crystal, space group, method, result
Y3Mg2Zn, P4/mmm, r2SCAN meta-GGA, unscreened Drude plasma frequency ħω_p 3.07 eV; lowest principal unscreened plasma frequency 2.99 eV; lowest-energy plasmon 11.84 eV; −ε1/ε2 at 633 nm 0.15; opaque-surface solar absorptance α_sol 44 %; T_lum (film thickness 10 nm) 29 %
tetragonal intermetallic Nb2Au3, "I4/mmm, tetragonal", r2SCAN meta-GGA, unscreened Drude plasma frequency ħω_p 6.30 eV; lowest principal unscreened plasma frequency 4.63 eV; lowest-energy plasmon 12.55 eV; −ε1/ε2 at 633 nm 0.38; opaque-surface solar absorptance α_sol 33 %; T_lum (film thickness 10 nm) 26 %
tetragonal intermetallic Pt2NiIn, "I4/mmm, tetragonal", r2SCAN meta-GGA, "unscreened Drude plasma frequency ħω_p 5.75 eV; −ε1/ε2 at 633 nm 0.12; opaque-surface solar absorptance α_sol 38 %; T_lum (film thickness 10 nm) 20 %; mean ε2 over 800–2500 nm (interband only, no Drude term) 27"
trigonal intermetallic Ba6Ir2Au, "P-31m, trigonal", r2SCAN meta-GGA, unscreened Drude plasma frequency ħω_p 1.99 eV; lowest principal unscreened plasma frequency 1.81 eV; lowest-energy plasmon 7.85 eV; −ε1/ε2 at 633 nm 0.01; opaque-surface solar absorptance α_sol 58 %; T_lum (film thickness 10 nm) 45 %
La2Rh3GeSi4, P-4m2, r2SCAN meta-GGA, unscreened Drude plasma frequency ħω_p 4.10 eV; lowest principal unscreened plasma frequency 1.83 eV; lowest-energy plasmon 15.79 eV; −ε1/ε2 at 633 nm 0.21; opaque-surface solar absorptance α_sol 42 %; T_lum (film thickness 10 nm) 32 %
CoPtGe2, Pmc21, r2SCAN meta-GGA, unscreened Drude plasma frequency ħω_p 3.52 eV; lowest principal unscreened plasma frequency 2.48 eV; lowest-energy plasmon 19.53 eV; opaque-surface solar absorptance α_sol 49 %; T_lum (film thickness 10 nm) 20 %; hyperbolic bandwidth 0.12 eV
tetragonal intermetallic Mg4IrAg3, "P4/mmm, tetragonal", r2SCAN meta-GGA, unscreened Drude plasma frequency ħω_p 6.25 eV; lowest principal unscreened plasma frequency 5.41 eV; lowest-energy plasmon 8.19 eV; −ε1/ε2 at 633 nm 0.95; opaque-surface solar absorptance α_sol 24 %; T_lum (film thickness 10 nm) 27 %
La2Pt4BiSb3, P-4m2, r2SCAN meta-GGA, unscreened Drude plasma frequency ħω_p 3.78 eV; lowest principal unscreened plasma frequency 2.82 eV; lowest-energy plasmon 13.03 eV; opaque-surface solar absorptance α_sol 44 %; T_lum (film thickness 10 nm) 27 %; hyperbolic bandwidth 0.00 eV
rhombohedral intermetallic Ba2Ni2Ir, "R-3m, rhombohedral", r2SCAN+rVV10, unscreened Drude plasma frequency ħω_p 3.04 eV; lowest principal unscreened plasma frequency 1.49 eV; lowest-energy plasmon 6.81 eV; opaque-surface solar absorptance α_sol 50 %; T_lum (film thickness 10 nm) 37 %; hyperbolic bandwidth 0.07 eV
Pd5Cu4Au4, I4/m, r2SCAN meta-GGA, unscreened Drude plasma frequency ħω_p 5.14 eV; lowest principal unscreened plasma frequency 4.85 eV; −ε1/ε2 at 633 nm 0.53; opaque-surface solar absorptance α_sol 33 %; T_lum (film thickness 10 nm) 27 %; hyperbolic bandwidth 0.00 eV
TaRuRhPd, Pmmm, r2SCAN meta-GGA, unscreened Drude plasma frequency ħω_p 5.30 eV; lowest principal unscreened plasma frequency 4.68 eV; lowest-energy plasmon 9.80 eV; opaque-surface solar absorptance α_sol 38 %; T_lum (film thickness 10 nm) 9 %; hyperbolic bandwidth 0.00 eV
tetragonal intermetallic TaNb14Rh, "P4/mmm, tetragonal", r2SCAN meta-GGA, unscreened Drude plasma frequency ħω_p 6.80 eV; lowest-energy plasmon 10.54 eV; −ε1/ε2 at 633 nm 0.31; opaque-surface solar absorptance α_sol 31 %; T_lum (film thickness 10 nm) 18 %; hyperbolic bandwidth 0.00 eV
monoclinic intermetallic Ba2MgAg6Zn, "C2/m, monoclinic", r2SCAN meta-GGA, unscreened Drude plasma frequency ħω_p 3.45 eV; lowest principal unscreened plasma frequency 3.11 eV; lowest-energy plasmon 7.78 eV; −ε1/ε2 at 633 nm 1.0; opaque-surface solar absorptance α_sol 31 %; T_lum (film thickness 10 nm) 39 %
orthorhombic intermetallic LaRhZn2, "Pmmn, orthorhombic", r2SCAN meta-GGA, unscreened Drude plasma frequency ħω_p 3.67 eV; lowest principal unscreened plasma frequency 2.56 eV; lowest-energy plasmon 12.98 eV; −ε1/ε2 at 633 nm 0.14; opaque-surface solar absorptance α_sol 40 %; T_lum (film thickness 10 nm) 26 %
tetragonal intermetallic HfZrTa2Sn2, "I4mm, tetragonal", r2SCAN meta-GGA, unscreened Drude plasma frequency ħω_p 3.74 eV; lowest principal unscreened plasma frequency 3.51 eV; lowest-energy plasmon 17.93 eV; opaque-surface solar absorptance α_sol 45 %; T_lum (film thickness 10 nm) 25 %; hyperbolic bandwidth 0.00 eV
monoclinic Y6Ge2As3Se, "C2/m, monoclinic", r2SCAN meta-GGA, unscreened Drude plasma frequency ħω_p 2.53 eV; lowest principal unscreened plasma frequency 1.99 eV; lowest-energy plasmon 16.00 eV; opaque-surface solar absorptance α_sol 61 %; T_lum (film thickness 10 nm) 48 %; hyperbolic bandwidth 0.00 eV
monoclinic scandium hafnium nitride Sc5HfN5, "C2/m, monoclinic", r2SCAN meta-GGA, unscreened Drude plasma frequency ħω_p 3.82 eV; lowest principal unscreened plasma frequency 3.48 eV; lowest-energy plasmon 14.21 eV; opaque-surface solar absorptance α_sol 55 %; T_lum (film thickness 10 nm) 59 %; hyperbolic bandwidth 0.00 eV
monoclinic Sc6BiAs2P3, "C2/m, monoclinic", r2SCAN meta-GGA, unscreened Drude plasma frequency ħω_p 2.50 eV; lowest principal unscreened plasma frequency 2.38 eV; lowest-energy plasmon 17.07 eV; opaque-surface solar absorptance α_sol 58 %; T_lum (film thickness 10 nm) 33 %; hyperbolic bandwidth 0.00 eV
tetragonal intermetallic LaAuBi2, "I4/mmm, tetragonal", r2SCAN+rVV10, unscreened Drude plasma frequency ħω_p 4.21 eV; lowest principal unscreened plasma frequency 2.07 eV; lowest-energy plasmon 12.81 eV; opaque-surface solar absorptance α_sol 40 %; T_lum (film thickness 10 nm) 17 %; hyperbolic bandwidth 0.00 eV
tetragonal calcium iridium gallium silicide CaIr2GaSi, "P4/nmm, tetragonal", r2SCAN meta-GGA, unscreened Drude plasma frequency ħω_p 4.20 eV; lowest principal unscreened plasma frequency 3.87 eV; lowest-energy plasmon 18.87 eV; opaque-surface solar absorptance α_sol 42 %; T_lum (film thickness 10 nm) 25 %; hyperbolic bandwidth 0.00 eV
monoclinic mercury zinc fluoride HgZnF5, "C2/c, monoclinic", r2SCAN meta-GGA, unscreened Drude plasma frequency ħω_p 2.08 eV; lowest principal unscreened plasma frequency 1.03 eV; lowest-energy plasmon 2.86 eV; width of the transparency window above the plasmon 2.64 eV; opaque-surface solar absorptance α_sol 69 %; T_lum (film thickness 10 nm) 85 %
ScPt, Cmcm, r2SCAN meta-GGA, unscreened Drude plasma frequency ħω_p 4.94 eV; lowest principal unscreened plasma frequency 3.58 eV; lowest-energy plasmon 11.60 eV; opaque-surface solar absorptance α_sol 43 %; T_lum (film thickness 10 nm) 26 %; hyperbolic bandwidth 0.00 eV
cubic intermetallic ScMoMn4, "F-43m, cubic", r2SCAN meta-GGA, "unscreened Drude plasma frequency ħω_p 1.74 eV; lowest-energy plasmon 15.76 eV; opaque-surface solar absorptance α_sol 43 %; T_lum (film thickness 10 nm) 18 %; mean ε2 over 800–2500 nm (interband only, no Drude term) 39"
Sr2Pd4Sb3, Cmce, r2SCAN meta-GGA, unscreened Drude plasma frequency ħω_p 3.12 eV; lowest principal unscreened plasma frequency 3.03 eV; lowest-energy plasmon 12.77 eV; −ε1/ε2 at 633 nm 0.24; opaque-surface solar absorptance α_sol 45 %; T_lum (film thickness 10 nm) 43 %
tetragonal silver indium tin telluride Ag2InSnTe4, "I-42m, tetragonal", r2SCAN+rVV10, unscreened Drude plasma frequency ħω_p 2.04 eV; lowest principal unscreened plasma frequency 1.10 eV; lowest-energy plasmon 0.65 eV; onset of interband transitions 0.82 eV; width of the transparency window above the plasmon 0.17 eV; opaque-surface solar absorptance α_sol 71 %
Zr3TlS, Cmcm, r2SCAN meta-GGA, unscreened Drude plasma frequency ħω_p 3.15 eV; lowest principal unscreened plasma frequency 2.39 eV; lowest-energy plasmon 16.83 eV; opaque-surface solar absorptance α_sol 46 %; T_lum (film thickness 10 nm) 26 %; hyperbolic bandwidth 0.00 eV
hexagonal scandium copper aluminum silicide Sc3CuAl3Si2, "P-62m, hexagonal", r2SCAN meta-GGA, unscreened Drude plasma frequency ħω_p 3.59 eV; lowest principal unscreened plasma frequency 2.67 eV; lowest-energy plasmon 15.96 eV; opaque-surface solar absorptance α_sol 45 %; T_lum (film thickness 10 nm) 20 %; hyperbolic bandwidth 0.00 eV
rhombohedral titanium iridium sulfide Ti3IrS6, "R-3, rhombohedral", r2SCAN meta-GGA, unscreened Drude plasma frequency ħω_p 2.63 eV; lowest principal unscreened plasma frequency 2.21 eV; lowest-energy plasmon 21.50 eV; opaque-surface solar absorptance α_sol 56 %; T_lum (film thickness 10 nm) 44 %; hyperbolic bandwidth 0.00 eV
rhombohedral calcium palladium zinc boride Ca2Pd6ZnB, "R-3m, rhombohedral", r2SCAN meta-GGA, unscreened Drude plasma frequency ħω_p 3.61 eV; lowest principal unscreened plasma frequency 3.40 eV; −ε1/ε2 at 633 nm 0.11; opaque-surface solar absorptance α_sol 43 %; T_lum (film thickness 10 nm) 23 %; hyperbolic bandwidth 0.00 eV
orthorhombic intermetallic Zr3RhGa3, "Cmcm, orthorhombic", r2SCAN meta-GGA, unscreened Drude plasma frequency ħω_p 3.48 eV; lowest principal unscreened plasma frequency 2.70 eV; lowest-energy plasmon 16.42 eV; −ε1/ε2 at 633 nm 0.19; opaque-surface solar absorptance α_sol 43 %; T_lum (film thickness 10 nm) 32 %
tetragonal lanthanum ruthenium palladium germanide LaRuPdGe2, "I-4m2, tetragonal", r2SCAN meta-GGA, unscreened Drude plasma frequency ħω_p 3.87 eV; lowest principal unscreened plasma frequency 3.14 eV; lowest-energy plasmon 14.24 eV; −ε1/ε2 at 633 nm 0.18; opaque-surface solar absorptance α_sol 47 %; T_lum (film thickness 10 nm) 33 %
tetragonal intermetallic Hf2PdCu3, "P4mm, tetragonal", r2SCAN meta-GGA, unscreened Drude plasma frequency ħω_p 3.42 eV; lowest principal unscreened plasma frequency 2.00 eV; lowest-energy plasmon 11.86 eV; opaque-surface solar absorptance α_sol 51 %; T_lum (film thickness 10 nm) 23 %; hyperbolic bandwidth 0.00 eV